First-principles data

When the band of the O-H stretch of weakly hydrogen-bonded OH bonded to Si (the lower in wavenumber of 2 such; one mode per cell) at the reacting site before the step O-H* + Ir(EtCp)(cod) → O-Ir(cod)* + EtCpH (cod = 1,5-cyclooctadiene) on (101) surface of α-cristobalite SiO2 with 4.9 Q³ silanols/nm² (cell area 1.6 nm²) is calculated with rev-vdW-DF2 (remark: such values missed their lab check in r2SCAN+rVV10), the ω_harm is 3540 1/cm.